Fe-Ni compound Fe<sub>4</sub>Ni<sub>3</sub> [P-1, #2], Vac<sub>Ni</sub><sup>0</sup> defect (site 2 of 3), cell size N<sub>atoms</sub> = 28 by GGA-PBEsol => electronic density of states near the Fermi level (within about 0.4 eV) 1.043 states/eV per atom, spin polarization P close to the Fermi level -23.68 %, total magnetic moment per cell 46.71 Bohr magnetons, max. atomic spin moment m<sub>s</sub> 2.570 Bohr magnetons
As2 Ge1 Sc4 Se1 [P2/m, #10], Ti<sub>Sc</sub> defect (next to 3 As, 1 Ge and 2 Se), x_Ti = 6.25% by r2SCAN+SOC => electronic density of states near the Fermi level (within about 0.4 eV) 0.234 states/eV per atom
Ti<sub>2</sub>AlC MAX phase, Sn<sub>Al</sub> defect, x_Sn = 5.56% by GGA-PBEsol => electronic density of states near the Fermi level (within about 0.4 eV) 0.399 states/eV per atom
V-Ir-Rh compound V<sub>3</sub>IrRh [Cmmm, #65] by vdW-DF => electronic density of states near the Fermi level (within about 0.4 eV) 1.045 states/eV per atom
ordered In<sub>0.6</sub>Ga<sub>0.4</sub>Te [C2/m, #12], Zn<sub>Ga</sub> defect, 1-in-6 replacement by GGA-PBEsol => electronic density of states near the Fermi level (within about 0.4 eV) 0.381 states/eV per atom
Al6 Co2 Ni2 Rh1 Ru1 [Pmm2, #25] by PBEsol+SOC => electronic density of states near the Fermi level (within about 0.4 eV) 0.420 states/eV per atom, max. atomic spin moment m<sub>s</sub> 0.450 Bohr magnetons, largest orbital moment magnitude on any atom 0.021 Bohr magnetons
Mg6CuGa2 [P-62m], neutral Mg vacancy (12-fold site), 27-atom cell by LDA => electronic density of states near the Fermi level (within about 0.4 eV) 0.371 states/eV per atom
Zr-Ti-Co compound ZrTi<sub>4</sub>Co [P4/mmm, #123], W<sub>Zr</sub> defect, 1-in-4 replacement by HSE => electronic density of states near the Fermi level (within about 0.4 eV) 0.779 states/eV per atom, spin polarization P close to the Fermi level 5.00 %, total magnetic moment per cell 2.185 Bohr magnetons, max. atomic spin moment m<sub>s</sub> 1.635 Bohr magnetons
Pt3 Se1 Te5 [P31m, #157], Te<sub>Pt</sub><sup>0</sup> defect, cell size N<sub>atoms</sub> = 27 by WC => electronic density of states near the Fermi level (within about 0.4 eV) 0.413 states/eV per atom
WV<sub>2</sub>IrO<sub>8</sub> (tungsten vanadium iridium oxide) [Imm2, #44], In<sub>V</sub> defect (site 2 of 2), 1-in-6 replacement by HSE12s => electronic density of states near the Fermi level (within about 0.4 eV) 0.001 states/eV per atom, total magnetic moment per cell 7 Bohr magnetons, max. atomic spin moment m<sub>s</sub> 1.611 Bohr magnetons
HfZr12Al3 [P4/mmm], neutral Zr vacancy (site 5 of 5), 32-atom cell by r2SCAN+SOC => electronic density of states near the Fermi level (within about 0.4 eV) 1.023 states/eV per atom
La-Ru compound La<sub>3</sub>Ru [Pnma, #62], Zr<sub>La</sub> defect (site 1 of 2), x_Zr = 4.17% by HISS => electronic density of states near the Fermi level (within about 0.4 eV) 0.815 states/eV per atom